trigonal Ni2In3(10-10) deposited on hexagonal GaN(10-10) by r²SCAN+rVV10 => d_min (film–substrate) 2.18 Å, interfacial dipole shift -0.499 eV